First-principles data

the gas-phase dissociation Ru(CO)3(OH2)⁻ (in loosely held pieces) → Ru(CO)2(OH2)⁻ + CO was studied in ωB97M-V//ωB97X-D3(BJ) (remark: not checked against measurements), where its dissociation energy at 0 K equals 1.85 eV.
Within ωB97M-V//ωB97X-D3(BJ), the dissociation of gaseous SiF₂Cl⁺ into SiF₂ and Cl⁺ (remark: not checked against measurements) is found to have a dissociation energy at 0 K of 7.01 eV.
Within ωB97M-V//ωB97X-D3(BJ), the gas-phase dissociation Co(SiCl3)(CO)4⁻ → Co(CO)4⁻ + SiCl3 (remark: not checked against measurements; far from the other functionals; the double hybrid and the other functionals disagree) is found to have a dissociation energy at 0 K of 1.74 eV.
Within ωB97M-V//ωB97X-D3(BJ), the gas-phase dissociation In(CH2Ph)Cl2⁻ → InCl2⁻ + CH2Ph (remark: not checked against measurements) is found to have a dissociation energy at 0 K of 0.72 eV.
Within ωB97M-V//ωB97X-D3(BJ), the gas-phase reaction NiHCl⁻ → NiCl + H⁻ (remark: not checked against measurements; an electronic state is unsure) is found to have a dissociation energy at 0 K of 4.10 eV.
Within ωB97M-V//ωB97X-D3(BJ), the gas-phase dissociation HfCl(OMe)2⁺ → HfCl(OMe) + OCH3⁺ (rearranged) (remark: not checked against measurements; the spin-orbit correction may lower a closed shell slightly too much) is found to have a dissociation energy at 0 K of 5.57 eV.
Within ωB97M-V//ωB97X-D3(BJ), the reaction SnH(SiH₃)⁺(g, rearranged) → Sn(SiH₃)⁺(g) + H(g) (remark: not checked against measurements) is found to have a dissociation energy at 0 K of 2.33 eV.
Within ωB97M-V//ωB97X-D3(BJ), the gas-phase dissociation CuH(vtms)⁻ → CuH⁻ + SiMe3(vinyl) (vtms: vinyltrimethylsilane) (remark: not checked against measurements) is found to have a dissociation energy at 0 K of 1.29 eV.
the gas-phase dissociation PBr2⁺ → PBr⁺ + Br was studied in ωB97M-V//ωB97X-D3(BJ) (remark: not checked against measurements), where its dissociation energy at 0 K equals 3.16 eV.
Within ωB97M-V//ωB97X-D3(BJ), the gas-phase dissociation BBrI2⁺ (rearranged) → BI2 + Br⁺ (remark: not checked against measurements) is found to have a dissociation energy at 0 K of 6.57 eV.
the gas-phase dissociation C2HF⁻ → C2F + H⁻ (parent molecule: fluoroacetylene) was studied in ωB97M-V//ωB97X-D3(BJ) (remark: not checked against measurements; the ion is at best metastable), where its dissociation energy at 0 K equals 4.62 eV.
Within ωB97M-V//ωB97X-D3(BJ), the gas-phase dissociation MgHEt⁻ → MgH⁻ + C2H5 (remark: not checked against measurements; the ion is at best metastable) is found to have a dissociation energy at 0 K of 1.63 eV.